Simulation summary

Compound & Space group & Method & Computed energy band gap [eV] \\
\hline
NaClO3 & P213 & r2SCAN & 6.23 \\